| Crystal | Space group | Theory | Binding energy of chains [meV/Å] |
|---|---|---|---|
| trigonal Te | P3121 | r²SCAN+rVV10 | 174 |